crystal, system, functional, remark, core-level O 1s binding-energy shift (relative to O bonded to C in gaseous CO2) [eV]
"bare, unpassivated amorphous InGaZnO₄", "O atom (bonded to C, and to Ga of the surface) of intact adsorbed CO2, adsorption density 0.86 nm⁻²", PBEsol ΔSCF on r²SCAN+rVV10 geometries, "not checked against measurements; one small patch, and a learned potential made the glass; a bond of the surface opens", -3.45